Calculated properties

With PBEsol+DMFT, we obtain for MgMn₂P₂O₈F₂ (P1̄) a largest lasting moment of a d shell in the paramagnet of 3.939 μB and a largest instantaneous moment of a d shell of 4.008 μB. With DFT-LDA, we obtain for RhIr2Te6 (C2/m) a computed band gap of 0.00 eV.